Calculated properties

Calculations on arsenic(II) sulfide [C2/c] with rev-vdW-DF2 yield a minimum distance from As to any other atom of 2.271 Å.